Computed values

| compound | symmetry | method | remark | ΔH_mix relative to NbCo2 (Fd-3m) and NbIr2 (Fd-3m) [meV/atom] |
|---|---|---|---|---|
| Nb4Co3Ir5 | P2/m | GGA-PBEsol | doubtful: the cell and its end members may not have kept one structure | -80.54 |